| formula | case | method | remark | shortest Cu-Cu distance in the cluster [Å] | distance to the nearest surface O atom [Å] | cluster net charge from Bader analysis [e] | total Hirshfeld spin moment of the cluster [μB] | adhesion energy of the cluster to the support, without cluster relaxation energy (positive = attractive) [eV] |
|---|---|---|---|---|---|---|---|---|
| a 3-atom Cu cluster on bare IrO2(110) | lowest heaped or upright form | r2SCAN+rVV10 | may include a change of the surface itself; the thin slab distorts | 2.27 | 1.88 | 1.03 | 0.0 | 6.44 |